MS2 run on trigonal platinum dibismuthide (P31m), Pb dopant on a Bi site (site 1 of 3), 16.7% Pb finished: DOS near E_F (about ±0.4 eV) = 0.412 states/eV per atom
PET-OMat-S (machine-learned potential) run on chalcopyrite MgSiN2 (I-42d) finished: volume per atom = 10.8 Å³/atom